Formula & Space group & Theory & Result \\
\hline
Cd4Mg4Ba & No. 139 & r²SCAN+rVV10 & formation enthalpy -0.18 eV atom⁻¹ \\
Ga2Hg3Te5Cl2 & No. 38 & vdW-DF-cx & formation enthalpy -0.38 eV atom⁻¹ \\
AlTiCu2 & No. 225 & DFT (r2SCAN) & magnetic moment 0.00 μB/atom \\
In2(BF4)F & P-1 & G0W0 with the Bethe-Salpeter equation (from r²SCAN) & lowest G₀W₀-BSE excitation energy at Q = 0 4.29 eV; calculated exciton binding energy included in the optical gap 0.78 eV \\
KAsS2 & No. 9 & G0W0 with spin-orbit coupling & calculated band gap 4.13 eV \\
KPt3C7N7 & No. 5 & DFT (r2SCAN) & formation enthalpy 0.07 eV atom⁻¹ \\
BiSnCs2As & No. 55 & DFT (r2SCAN) & density ρ 4.86 g/cm³; E_compound − E_competing phases 12 meV atom⁻¹; cohesion energy 2.46 eV atom⁻¹ \\
TlSeCN & P4/nmm & r²SCAN+rVV10 & magnetic moment 0.00 μB/atom \\